Simulation summary

cubic PtIr₇ in Fm3̄m was studied in r²SCAN+rVV10, where its ratio of the second-greatest to the greatest of the three principal plasma energies equals 1, its share of sunlight that a flat surface absorbs equals 19 %, its transmittance of daylight through a film 10 nm thick equals 10 %, its plasmonic quality −ε1/ε2 at 633 nm equals 0.71, its reflectance at 633 nm equals 76 % and its contrast of the reflectance between polarisations at 633 nm equals 0 points.